compound; space group; theory; mean nearest-neighbour (NN) distance of vanadium for a coordination number of 2 [Å]
V₃TiZr₂O₂; Imm2; DFT-PBEsol; 2.036